First-principles data

According to DFT-r2SCAN, V2Co3 (Immm) (under an applied pressure of 12 GPa) has a density of states N(E) averaged over approximately EF ± 0.2 eV of 1.042 states/eV per atom.
According to SevenNet-l3i5 (machine-learned potential), Ga3PSb2 (P3m1) (under an applied pressure of 0.5 GPa) has an atomic volume of 25.8 Å³ per atom.
According to B1WC, Au2ZnSiTe4 (I-4) has a computed band gap Eg of 0.70 eV.
At the TPSS level, Si6GeC5 (P31m) (+1.5% shear strain between [1-100] and [0001]) shows a computed band gap Eg of 1.46 eV.
At the DFT-r2SCAN level, In3Al3PSb5 (P3m1) shows a ΔEf of -0.25 eV/atom.
At the DFT-PBEsol level, SrLuAgSe3 (C2/m) shows an atomic volume of 24.6 Å³ per atom.
At the DFT-HSE06 level, Ga3BP3Bi (Amm2) shows a computed band gap Eg of 0.95 eV.
At the BEEF-vdW level, Ta2GeSi3 (P4mm) shows a ΔEf of -0.30 eV/atom.
According to PET-OMat-S (machine-learned potential), Mg2SeTe (R-3m) has a bulk modulus of 53 GPa.
According to DFT-PBEsol, RhCo3Zn4 (P4/mmm) has a C13 of 168.6 GPa, a C33 of 217.5 GPa, a C44 of 133.1 GPa, a highest spin moment of any atom of 1.006 μ_B, a ν (Hill average) of 0.334 and a longitudinal sound velocity vl (polycrystalline) of 5.394 km/s.
At the optB88-vdW level, AuAg4 (Immm) shows a density of states N(E) averaged over approximately EF ± 0.2 eV of 0.253 states/eV per atom.
At the DFT-r2SCAN level, HfZr2Ru3 (P4/mmm) shows a density of states N(E) averaged over approximately EF ± 0.2 eV of 0.238 states/eV per atom.
According to SG4, MgZnSSe (Cc) (remark: doubtful: it includes the strain energy of another functional's geometry) has a ΔEf of -0.94 eV/atom.
At the DFT-PBEsol level, BaSbAsO6 (P312) shows a bulk modulus of 103 GPa.
According to N12, MgGeBi2 (I-42d) has a ΔEf of 0.20 eV/atom.
According to DFT-PBEsol, Mg2Hg3Zn3Se8 (P3m1) has an atomic volume of 25.7 Å³ per atom.